Ge3MoN3 (space group C2/c) by r²SCAN => calculated band gap 0.00 eV
Co3In (space group Cmcm) by r²SCAN => calculated band gap 0.00 eV
Fe4AlGeO8 (space group R3) by r²SCAN => calculated band gap 0.54 eV
Mo2O8Zr (space group C2/m) by GW (G₀W₀@r²SCAN) => calculated band gap 4.84 eV
Y2CoTi2N5 (space group Cmcm) by r²SCAN => calculated band gap 0.00 eV
SrRh5Ge3 (space group Pnma), no spin by r²SCAN => calculated band gap 0.00 eV
BaF6Si (space group R-3m) by r²SCAN => calculated band gap 8.79 eV
AlCa2CoO5 (space group P2_1/c) by r²SCAN+U => calculated band gap 0.82 eV
Ba2GeS4 (space group Pnma) by r²SCAN => calculated band gap 2.77 eV
Fe6O12W (space group R-3) by HSE => calculated band gap 3.17 eV
La3RhS6 (space group Pmc2_1), spin-restricted by r²SCAN+rVV10 => calculated band gap 0.52 eV
Cd3SeS2 (space group Cmc21) by QSGW => calculated band gap 2.77 eV